First-principles data

CoTe2 in P-3m1
functional: r2SCAN+rVV10
density of states within about 0.2 eV of the Fermi level: 0.449 states/eV per atom
mean Fermi velocity: 6.246 10⁵ m/s

FeB-type NiY
functional: GGA-PBE
density of states within about 0.2 eV of the Fermi level: 0.745 states/eV per atom

Ru2CaBaO6 in Amm2
functional: revTPSS
density of states within about 0.2 eV of the Fermi level: 0.344 states/eV per atom
spin polarisation near the Fermi level: -28.94 %
largest spin moment on one atom: 1.308 μB

Fe2LiNaP2 in P4mm, -1% (001) biaxial strain
functional: SCAN
density of states within about 0.2 eV of the Fermi level: 0.416 states/eV per atom

TaAl3 in I4/mmm, on the lattice of NiAl3
functional: SCAN
density of states within about 0.2 eV of the Fermi level: 0.121 states/eV per atom

In4S in P-42_1c
functional: r²SCAN
density of states within about 0.2 eV of the Fermi level: 0.391 states/eV per atom

TiC in P63/mmc
functional: GGA-PBE
density of states within about 0.2 eV of the Fermi level: 0.120 states/eV per atom

SbNbBi2I2 in P-6m2
functional: LDA
density of states within about 0.2 eV of the Fermi level: 0.724 states/eV per atom